DFT results

Q: What does PBEsol give for K3RbNa4Te4 (space group P-43m)?
A: The atomic volume is 39.1 Å3/atom.